compound; symmetry; system; functional; remark; typical dNN(F–F) [angstrom]; typical interatomic distance from fluorine to the closest nickel atom [angstrom]; typical interatomic distance from fluorine to the closest aluminum atom [angstrom]; typical dNN(Ni–Ni) [angstrom]; typical interatomic distance from nickel to the closest aluminum atom [angstrom]; typical dNN(Al–Al) [angstrom]
nickel monoaluminide; Pm-3m; randomly distributed F_Ni substitutional defects, Ni-site fraction 24%, overall site fraction 11.8/100; DFT-PBEsol; the lattice partly rebuilt itself on relaxing; 2.34; 2.69; 1.87; 2.74; 2.41; 2.77